hybrid DFT (HSE06) gives a (001)-oriented Ta$_{3}$Au$_{2}$ surface (space group I4/mmm, No. 139) (22.8 Å film) a density of states N(E) averaged over approximately E$_{F}$ ± 0.2 eV of 0.568 states/eV per atom.
DFT (PBEsol) gives Cd$_{4}$ZnS$_{3}$Se$_{2}$ (space group Cm, No. 8) an E$_{form}$ of -0.63 eV per atom.
hybrid DFT (HSE06) predicts that substitutional Ga on the Si site (site 1 of 2) in Zr$_{2}$Si (space group P31m, No. 157) (1 in 9) has a density of states N(E) averaged over approximately E$_{F}$ ± 0.4 eV of 0.558 states/eV per atom.
DFT (LDA) predicts that K$_{2}$Fe$_{2}$AlGaH$_{12}$ (space group C2, No. 5) has an effective mass of electrons of 1.30 m_0.
hybrid DFT (HSE06) gives Zn$_{4}$SnGeO$_{8}$ (space group C2/m, No. 12) a lattice constant a of 10.49 Å, a cell parameter along the b axis of 5.942 Å and a c-axis lattice parameter of 6.063 Å.
optB88-vdW predicts that a sheet of Ti2VSe6 (space group C2/m) (1 layer) (remark: doubtful: it includes the strain energy of another functional's geometry) has an E$_{form}$ of -0.96 eV per atom.
HSEsol+SOC predicts that a (100)-oriented Ir$_{2}$Pt surface (space group I4/mmm, No. 139) (8.2 Å film) (remark: doubtful: it includes the strain energy of another functional's geometry) has a surface energy σ of 3.03 J/m^2.
MACE-MPA-0 (machine-learned potential) predicts that substitutional Au on the Pd site (site 2 of 2) in Pd$_{2}$NiAg$_{3}$Sn$_{2}$ (space group Pm, No. 6) (1 in 8) has a substitution energy of 0.47 eV.